Calculated properties

With r2SCAN+rVV10, we obtain for the Im-3m Nb(110)/R-3m Bi2GeTe4(0001) interface (remark: this method failed a lab check: work of separation) a W_sep of 2.18 J m⁻².
With r2SCAN+rVV10 with HSE06 band edges, we obtain for P6/mmm YSi2(10-10)/F-43m GaAs(110), coincidence cell 4 (remark: this method failed a lab check: a barrier's change between two metals on one substrate) an n-type Schottky barrier height of 0.399 eV and a p-type Schottky barrier height of 0.906 eV.
Calculations on Pm-3m CsBr(110)/R-3c Al2O3(0001) with r2SCAN+rVV10 with HSE06 band edges yield a valence band offset E_v(CsBr) − E_v(Al2O3) of 1.09 eV and a conduction band offset E_c(CsBr) − E_c(Al2O3) of -1.54 eV.
With r2SCAN+rVV10, we obtain for F-43m CuI(110) on P63/mmc MoSe2(0001) a W_sep of 0.209 J m⁻², a minimum distance across the interface d_min of 3.73 Å and a potential step due to the interface dipole of -0.154 eV.